Compound  Space group  Case  Method  Remark  Result
HfZrO4  Pc  Al_{Hf}-N_{O} associate, polar orthorhombic phase, Hf and Zr in alternate (001) planes, charge +1, spin 1/2, on the O site with 2 Hf and 1 Zr at a mean 2.11 Å, about C1 symmetry, nucleus: O with 1 N at 1.40 Å, 1 Hf at 2.15 Å and 1 Zr at 2.29 Å, 1.4 Å from the atom with the most spin  PBEsol on HSE06 geometries  -  ¹⁷O hyperfine coupling (Axx + Ayy + Azz)/3 -2.39 MHz; A_dip(¹⁷O) (A∥ = A_iso + 2A_dip) -20.3 MHz; ¹⁷O quadrupole coupling constant -10.8 MHz; local spin population from Voronoi analysis 0.116 electrons
α-Al2O3  R-3c  Hf on Al's site next to interstitial O, charge +2, spin 1/2, about C1 symmetry, nucleus: O with 1 O at 1.35 Å and 3 Al at 1.90 to 2.14 Å, 1.35 Å from the atom with the most spin  DD-PBE0 on HSE06 geometries  -  ¹⁷O hyperfine coupling (Axx + Ayy + Azz)/3 -16.6 MHz; A_dip(¹⁷O) (A∥ = A_iso + 2A_dip) -29.7 MHz; ¹⁷O quadrupole coupling constant -16.7 MHz; local spin population from Voronoi analysis 0.135 electrons
monoclinic HfO2  P21/c  Ta_{Hf}-H_{i} associate, charge -1, spin 1/2, about C1 symmetry, nucleus: O with 3 Hf at 2.08 to 2.24 Å, 1 H at 2.16 Å and 1 Ta at 2.17 Å, 2.17 Å from the atom with the most spin  DD-PBE0 on HSE06 geometries  -  ¹⁷O hyperfine coupling (Axx + Ayy + Azz)/3 3.00 MHz; A_dip(¹⁷O) (A∥ = A_iso + 2A_dip) -3.25 MHz; ¹⁷O quadrupole coupling constant -1.49 MHz; local spin population from Voronoi analysis 0.033 electrons
monoclinic ZrO2  P21/c  vanadium dopant on a zirconium site, charge +2, spin 1/2, about C1 symmetry, nucleus: O with 1 V at 1.85 Å and 3 Zr at 2.32 to 2.89 Å, 2.42 Å from the atom with the most spin  PBEsol on HSE06 geometries  a lower, rearranged state exists  ¹⁷O hyperfine coupling (Axx + Ayy + Azz)/3 -15.5 MHz; A_dip(¹⁷O) (A∥ = A_iso + 2A_dip) -20.2 MHz; ¹⁷O quadrupole coupling constant 2.06 MHz; local spin population from Voronoi analysis 0.134 electrons
β-Ga2O3  C2/m  S_{O}-V_{O} associate, charge +1, spin 1/2, on the O site with 3 Ga at a mean 1.91 Å and the O site with 3 Ga at a mean 1.91 Å, about C1 symmetry, nucleus: O with 3 Ga at 1.84 to 1.95 Å, 1.86 Å from the atom with the most spin  r2SCAN on HSE06 geometries  this charge is never the stable one; in a test radical the isotropic part was over 25% off the all-electron value  ¹⁷O hyperfine coupling (Axx + Ayy + Azz)/3 -58.1 MHz; A_dip(¹⁷O) (A∥ = A_iso + 2A_dip) -11.2 MHz